1. monoclinic HO4RbS in P2_1/c: r2SCAN (remark: without LO-TO splitting) ω_max(Γ) 2990 1/cm